Simulation summary

SrYMg6 (Amm2) by r2SCAN meta-GGA -> 44 component of the elastic stiffness tensor in Voigt notation 11.4 GPa, 55 component of the elastic stiffness tensor in Voigt notation 16.4 GPa, 66 component of the elastic stiffness tensor in Voigt notation 21.5 GPa
Co4Al (I4/m) by r2SCAN meta-GGA -> 16 component of the elastic stiffness tensor in Voigt notation -67.5 GPa
Sc4CuAg2Al (R-3m) by r2SCAN meta-GGA -> 11 component of the elastic stiffness tensor in Voigt notation 147 GPa, 12 component of the elastic stiffness tensor in Voigt notation 70.5 GPa, 13 component of the elastic stiffness tensor in Voigt notation 49.4 GPa, 33 component of the elastic stiffness tensor in Voigt notation 166 GPa, 44 component of the elastic stiffness tensor in Voigt notation 33.8 GPa, 14 component of the elastic stiffness tensor in Voigt notation -15.8 GPa
Ta2TeSe2 (P2_1/m) by r2SCAN meta-GGA -> 44 component of the elastic stiffness tensor in Voigt notation 55.6 GPa, 55 component of the elastic stiffness tensor in Voigt notation 46.5 GPa, 66 component of the elastic stiffness tensor in Voigt notation 46.3 GPa, 15 component of the elastic stiffness tensor in Voigt notation 11.2 GPa, 25 component of the elastic stiffness tensor in Voigt notation 9.1 GPa, 35 component of the elastic stiffness tensor in Voigt notation 10.8 GPa
Ba2AuZn3Ge4 (P-4m2) by r2SCAN meta-GGA -> 11 component of the elastic stiffness tensor in Voigt notation 99.0 GPa, 12 component of the elastic stiffness tensor in Voigt notation 40.1 GPa, 13 component of the elastic stiffness tensor in Voigt notation 46.9 GPa, 33 component of the elastic stiffness tensor in Voigt notation 102 GPa, 44 component of the elastic stiffness tensor in Voigt notation 43.8 GPa, 66 component of the elastic stiffness tensor in Voigt notation 33.6 GPa
BaLaAgTeS2 (Cmcm) by r2SCAN+rVV10 (remark: elastically unstable) -> 11 component of the elastic stiffness tensor in Voigt notation 101 GPa, 12 component of the elastic stiffness tensor in Voigt notation 29.9 GPa, 13 component of the elastic stiffness tensor in Voigt notation 14.3 GPa, 22 component of the elastic stiffness tensor in Voigt notation 51.1 GPa, 23 component of the elastic stiffness tensor in Voigt notation 18.8 GPa, 33 component of the elastic stiffness tensor in Voigt notation 64.9 GPa
Ba4ZrV3O12 (C2) by r2SCAN+U -> 44 component of the elastic stiffness tensor in Voigt notation 44.1 GPa, 55 component of the elastic stiffness tensor in Voigt notation 44.4 GPa, 66 component of the elastic stiffness tensor in Voigt notation 75.2 GPa, 15 component of the elastic stiffness tensor in Voigt notation -1.6 GPa, 25 component of the elastic stiffness tensor in Voigt notation -5.5 GPa, 35 component of the elastic stiffness tensor in Voigt notation -0.3 GPa
Na-ordered P2-NaCo2O4 (Pmmn) by r2SCAN+U -> 44 component of the elastic stiffness tensor in Voigt notation 21.7 GPa, 55 component of the elastic stiffness tensor in Voigt notation 103 GPa, 66 component of the elastic stiffness tensor in Voigt notation 15.5 GPa
Ca2YBiO6 (R3) by r2SCAN meta-GGA -> 11 component of the elastic stiffness tensor in Voigt notation 231 GPa, 12 component of the elastic stiffness tensor in Voigt notation 106 GPa, 13 component of the elastic stiffness tensor in Voigt notation 85.3 GPa, 33 component of the elastic stiffness tensor in Voigt notation 164 GPa, 44 component of the elastic stiffness tensor in Voigt notation 68.6 GPa, 14 component of the elastic stiffness tensor in Voigt notation -1.8 GPa
FeGaF6 (R-3) by r2SCAN+U -> 15 component of the elastic stiffness tensor in Voigt notation -2.9 GPa
Ca3Ge2As4 (P2_1/c) by r2SCAN meta-GGA -> 46 component of the elastic stiffness tensor in Voigt notation 6.0 GPa
Cd4GeSe6 (Cc) by r2SCAN+rVV10 -> 44 component of the elastic stiffness tensor in Voigt notation 17.8 GPa, 55 component of the elastic stiffness tensor in Voigt notation 17.1 GPa, 66 component of the elastic stiffness tensor in Voigt notation 18.1 GPa, 15 component of the elastic stiffness tensor in Voigt notation -0.5 GPa, 25 component of the elastic stiffness tensor in Voigt notation -0.9 GPa, 35 component of the elastic stiffness tensor in Voigt notation 2.1 GPa
LaAg2F6 (C2/m) by r2SCAN meta-GGA (remark: elastically unstable) -> 11 component of the elastic stiffness tensor in Voigt notation 47.8 GPa, 12 component of the elastic stiffness tensor in Voigt notation 27.8 GPa, 13 component of the elastic stiffness tensor in Voigt notation 48.4 GPa, 22 component of the elastic stiffness tensor in Voigt notation 115 GPa, 23 component of the elastic stiffness tensor in Voigt notation 30.6 GPa, 33 component of the elastic stiffness tensor in Voigt notation 81.7 GPa
FePt5Ga2 (Cmmm) by r2SCAN meta-GGA -> 44 component of the elastic stiffness tensor in Voigt notation 119 GPa, 55 component of the elastic stiffness tensor in Voigt notation 80.9 GPa, 66 component of the elastic stiffness tensor in Voigt notation 93.3 GPa
Hf6NiSn2 (P-62m) by r2SCAN meta-GGA -> 11 component of the elastic stiffness tensor in Voigt notation 219 GPa, 12 component of the elastic stiffness tensor in Voigt notation 76.2 GPa, 13 component of the elastic stiffness tensor in Voigt notation 103 GPa, 33 component of the elastic stiffness tensor in Voigt notation 165 GPa, 44 component of the elastic stiffness tensor in Voigt notation 93.0 GPa
Sc(HCO2)3 (R-3c) by r2SCAN+rVV10 -> 11 component of the elastic stiffness tensor in Voigt notation 26.1 GPa, 12 component of the elastic stiffness tensor in Voigt notation 15.0 GPa, 13 component of the elastic stiffness tensor in Voigt notation 18.9 GPa, 33 component of the elastic stiffness tensor in Voigt notation 108 GPa, 44 component of the elastic stiffness tensor in Voigt notation 14.9 GPa, 14 component of the elastic stiffness tensor in Voigt notation 3.8 GPa
CaSc2Ga3 (P4/mmm) by r2SCAN meta-GGA -> 11 component of the elastic stiffness tensor in Voigt notation 79.5 GPa, 12 component of the elastic stiffness tensor in Voigt notation 55.9 GPa, 13 component of the elastic stiffness tensor in Voigt notation 56.2 GPa, 33 component of the elastic stiffness tensor in Voigt notation 89.1 GPa, 44 component of the elastic stiffness tensor in Voigt notation 58.2 GPa, 66 component of the elastic stiffness tensor in Voigt notation 62.7 GPa
NiRhTe4 (C2/m) by r2SCAN+rVV10 -> 46 component of the elastic stiffness tensor in Voigt notation -10.2 GPa
Ta4Nb2Mo (P-1) by r2SCAN meta-GGA -> 44 component of the elastic stiffness tensor in Voigt notation 50.5 GPa, 55 component of the elastic stiffness tensor in Voigt notation 62.0 GPa, 66 component of the elastic stiffness tensor in Voigt notation 60.7 GPa, 14 component of the elastic stiffness tensor in Voigt notation 0.8 GPa, 15 component of the elastic stiffness tensor in Voigt notation -0.9 GPa, 16 component of the elastic stiffness tensor in Voigt notation -2.5 GPa
La4IrPd (P2_1/m) by r2SCAN meta-GGA (remark: elastically unstable) -> 44 component of the elastic stiffness tensor in Voigt notation 16.8 GPa, 55 component of the elastic stiffness tensor in Voigt notation 21.6 GPa, 66 component of the elastic stiffness tensor in Voigt notation -3.8 GPa, 15 component of the elastic stiffness tensor in Voigt notation -10.1 GPa, 25 component of the elastic stiffness tensor in Voigt notation -1.7 GPa, 35 component of the elastic stiffness tensor in Voigt notation -0.8 GPa
La3Pt8Ge3 (C2/m) by r2SCAN meta-GGA -> 11 component of the elastic stiffness tensor in Voigt notation 184 GPa, 12 component of the elastic stiffness tensor in Voigt notation 116 GPa, 13 component of the elastic stiffness tensor in Voigt notation 107 GPa, 22 component of the elastic stiffness tensor in Voigt notation 221 GPa, 23 component of the elastic stiffness tensor in Voigt notation 117 GPa, 33 component of the elastic stiffness tensor in Voigt notation 158 GPa
Ti2CoPt (P2/m) by r2SCAN meta-GGA -> 44 component of the elastic stiffness tensor in Voigt notation 67.3 GPa, 55 component of the elastic stiffness tensor in Voigt notation 66.1 GPa, 66 component of the elastic stiffness tensor in Voigt notation 51.6 GPa, 15 component of the elastic stiffness tensor in Voigt notation -5.2 GPa, 25 component of the elastic stiffness tensor in Voigt notation -3.4 GPa, 35 component of the elastic stiffness tensor in Voigt notation -6.7 GPa
YbNiAl (P-62m) by r2SCAN meta-GGA -> 11 component of the elastic stiffness tensor in Voigt notation 129 GPa, 12 component of the elastic stiffness tensor in Voigt notation 56.6 GPa, 13 component of the elastic stiffness tensor in Voigt notation 78.3 GPa, 33 component of the elastic stiffness tensor in Voigt notation 110 GPa, 44 component of the elastic stiffness tensor in Voigt notation 51.3 GPa
CrSn(SO4)2 (C2/m) by r2SCAN+U -> 11 component of the elastic stiffness tensor in Voigt notation 68.5 GPa, 12 component of the elastic stiffness tensor in Voigt notation 35.8 GPa, 13 component of the elastic stiffness tensor in Voigt notation 36.6 GPa, 22 component of the elastic stiffness tensor in Voigt notation 161 GPa, 23 component of the elastic stiffness tensor in Voigt notation 66.7 GPa, 33 component of the elastic stiffness tensor in Voigt notation 104 GPa